Crystal  Space group  System  measured  Method  Remark  Result
rhombohedral In2Al2As3Sb  R3m, No. 160  neutral Sb vacancy (VSb), supercell size: 32 atoms  -  DFT-PBE  doubtful  net spin magnetic moment per cell 0.440 μ_B; maximum local spin moment 0.090 μ_B
BaHCl  -  (100) surface slab, ≈9 Å thick, Ba → Pb substitution at the outermost Ba sites  -  PBE0@PBE  -  ionization potential 5.8 eV
orthorhombic HfSnS4  Imma, No. 74  (110) surface plane, 10.3 Å thick  -  DFT-PBE  -  E_vac − E_CBM 5.1 eV
hexagonal CrSi2  -  (0001) surface plane, 10.5 Å thick  -  LAK  doubtful: it includes the strain energy of another functional's geometry  γ_surf 1.9 J/m^2
trigonal CsKNa8Ba2  P3m1, No. 156  -  -  PET-MAD-S 1.6 (machine-learned potential)  -  VRH shear modulus G 3.34 GPa; VRH Young's modulus 8.62 GPa; Γ-point frequency of the computational cell's topmost phonon branch 129.0 1/cm; KNa4Ba–CsNa4Ba mixing energy (P-6m2 endmembers as reference) 0.175 meV atom⁻¹; Hill-averaged Poisson ratio 0.291; aggregate compressional wave velocity VP 2.534 km s⁻¹
tetragonal CuSnP2  I-42d, No. 122  (110) surface plane, 3.9 Å thick  -  DFT-PBE  -  γ_surf 0.6 J/m^2
tetragonal CoNiSi4  P4/mmm, No. 123  neutral Co-on-Ni antisite (CoNi), 24-atom cell, chemical potentials of the pure elements  -  DFT-PBE  doubtful: it includes the strain energy of another functional's geometry  energy of formation -0.2 eV
Pt3Se4Te2  P3m1  -  -  DFT (r2SCAN)  doubtful: it includes the strain energy of another functional's geometry  heat of formation -0.4 eV/atom
rhombohedral Zr6CN3  R3, No. 146  neutral N vacancy (VN) (site 2 of 3), supercell size: 30 atoms  -  DFT-PBEsol  -  electronic density of states near the Fermi level (within about 0.4 eV) 0.607 states/eV per atom
orthorhombic ScZrGa2  Pmmm, No. 47  (110) surface plane, 7.2 Å thick  -  DFT-PBEsol  -  electronic density of states near the Fermi level (within about 0.2 eV) 0.798 states/eV per atom
hexagonal RhCu  P-6m2, No. 187  (11-20) surface plane, 5.3 Å thick  -  DFT (LDA)  doubtful  net magnetic moment μ 0.3 μB/atom
In3GaN4  P-43m  -  -  SevenNet-l3i5 (machine-learned potential)  -  vt (polycrystal) 2.935 km s⁻¹; Debye temperature from elastic constants 397.4 K
δ′-NbN  P63/mmc  (10-10) surface, 7.7 Å film  NbN (phase not stated): work function 3.92 eV  DFT-PBE  -  workfunction 3.6 eV
tetragonal PtNiCuAl3  P4mm, No. 99  (110) surface plane, 8.4 Å thick  -  DFT (LDA)  -  workfunction 4.9 eV
monoclinic Ga2S3  Cc, No. 9  (010) surface plane, 9.8 Å thick  bulk Ga2S3 (Cc): band gap 3.2 eV  DFT-PBE  -  calculated band-gap energy 1.8 eV
monoclinic TiIr3O8  P2/m, No. 10  neutral Ir vacancy (VIr) (site 1 of 2), 24-atom cell, chemical potentials of the pure elements  -  MACE-MPA-0 (machine-learned potential)  -  energy of formation 2.3 eV
trigonal Cd2SSe  P3m1, No. 156  (11-20) surface plane, 8.4 Å thick  -  HSE06@PBE  -  ionization potential 6.6 eV
ε-Ti2N  -  (001) surface plane, 6.1 Å thick  -  DFT-PBE  -  nearest-neighbor distance averaged over all atoms 1.981 Å; extent of the slab's atomic coordinates along the surface normal 4.517 Å; smallest interatomic separation 1.893 Å
orthorhombic Pt2GeSi  Pmma, No. 51  (100) surface plane, 7.3 Å thick  -  DFT-PBEsol  -  nearest-neighbor distance averaged over all atoms 2.462 Å; extent of the slab's atomic coordinates along the surface normal 5.166 Å; smallest interatomic separation 2.454 Å
MoSi2-type AlAu2  I4/mmm, No. 139  (001) surface plane, 17.5 Å thick  -  EAM (force field)  -  γ_surf 1.4 J/m^2
GeSc2Se2Te2  Imm2  (010) surface, 8.5 Å film  -  DFT-PBEsol  -  ionization potential 4.8 eV
ZrWTe8  P422  -  -  DFT-PBE  -  K0 32 GPa
B2 FeRh  Pm-3m, No. 221  (110) surface plane, 6.3 Å thick  -  SevenNet-0 (machine-learned potential)  -  γ_surf 1.6 J/m^2
TaNbC2  P-6m2  (11-20) surface, 9.2 Å film  -  DFT (r2SCAN)  -  calculated band-gap energy 0.0 eV